First-principles data

According to SevenNet-l3i5 (machine-learned potential), AlLa5O9 (No. 156) has an E_f of -3.1 eV per atom. According to DFT-PBEsol, Ga3PAsSb (No. 156) has an E_f of -0.2 eV per atom. According to PBE+D3(BJ), Ag3Sb (No. 187) (remark: doubtful: it includes the strain energy of another functional's geometry) has an E_f of 0.1 eV per atom. In the lab, Ag3Sb (phase not stated) shows a formation enthalpy of -23 kJ/mol (298 K). At the DFT-PBE level, AgMo5 (No. 10) shows an E_f of 0.2 eV per atom. According to DFT-PBEsol, Ge3C (No. 115) has an E_f of 0.5 eV per atom. According to DFT-PBE, AlB4N3Sb2 (No. 8) (remark: doubtful: it includes the strain energy of another functional's geometry) has an E_f of -0.3 eV per atom. At the AM05 level, ordered W0.5Mo0.5O3 (No. 25) (remark: doubtful: it includes the strain energy of another functional's geometry) shows an E_f of -2.0 eV per atom. According to BLYP, Ta4NbVC2N4 (P3m1) (remark: doubtful: it includes the strain energy of another functional's geometry) has an E_f of -1.0 eV per atom. According to r2SCAN+D4, GaAl2BN4 (P-6m2) (remark: doubtful: it includes the strain energy of another functional's geometry) has an E_f of -0.6 eV per atom. According to DFT-r2SCAN, ScAlN2 (P4/mmm) has an E_f of -1.7 eV per atom. According to revTPSS, Sn3Si4Ge7 (No. 8) (remark: doubtful: it includes the strain energy of another functional's geometry) has an E_f of 0.1 eV per atom. According to DFT (LDA), ZnPbSSe (No. 160) has an E_f of -0.5 eV per atom. At the DFT-r2SCAN level, Ga3Ni2 (P-3m1) (remark: doubtful: it includes the strain energy of another functional's geometry) shows an E_f of -0.4 eV per atom. According to SevenNet-0 (machine-learned potential), ReSTe (No. 164) (remark: doubtful: it includes the strain energy of another functional's geometry) has an E_f of 0.0 eV per atom. According to PBE+U, Ga2Fe2BaO7 (No. 15) has an E_f of -2.2 eV per atom. According to PET-MAD-S 1.6 (machine-learned potential), AlAgLi2 (No. 225) has an E_f of -0.1 eV per atom. According to DFT (LDA), ordered Ge0.5Sn0.5HfC (No. 156) has an E_f of 0.1 eV per atom. According to DFT-PBEsol, ordered Ga2.5Al0.5N2As (No. 156) has an E_f of -0.3 eV per atom. At the DFT-PBE level, Cu2Mg3O5 (No. 139) shows an E_f of -1.9 eV per atom. According to DFT-PBE, ordered InGa0.5Al0.5O3 (No. 187) (remark: doubtful: it includes the strain energy of another functional's geometry) has an E_f of -1.9 eV per atom. According to DFT-PBE, MgGa2As2 (R-3m) has an E_f of -0.3 eV per atom. At the AM05 level, TaZrSi (No. 62) shows an E_f of -0.8 eV per atom. At the DFT (LDA) level, Hf2Al2O7 (No. 12) (remark: doubtful: it includes the strain energy of another functional's geometry) shows an E_f of -3.4 eV per atom. At the DFT-PBE level, PbCuKN2 (No. 115) shows an E_f of 0.8 eV per atom. At the PBE+D3(BJ) level, AlBP2 (No. 160) (remark: doubtful: it includes the strain energy of another functional's geometry) shows an E_f of -0.2 eV per atom. At the PBE+D3(BJ) level, zinc-blende gallium monophosphide shows an E_f of -0.5 eV per atom. Experiment gives GaP (F-43m) a formation enthalpy of -102 kJ/mol, or -0.529 eV/atom (cubic). According to DFT-PBE, NiPtSi2 (No. 9) has an E_f of -0.6 eV per atom. According to DFT-PBEsol, ordered Mg0.2Zn0.8O (No. 166) has an E_f of -1.7 eV per atom. According to PW91, TaScB4 (No. 47) (remark: doubtful: it includes the strain energy of another functional's geometry) has an E_f of -0.9 eV per atom. At the SevenNet-0 (machine-learned potential) level, Sn2NiCu5 (No. 25) shows an E_f of 0.0 eV per atom. At the vdW-DF level, VMoSe4 (No. 65) (remark: doubtful: it includes the strain energy of another functional's geometry) shows an E_f of -0.4 eV per atom. According to r2SCAN+D3(BJ), ordered W0.75Mo0.25S2 (No. 187) has an E_f of -1.0 eV per atom.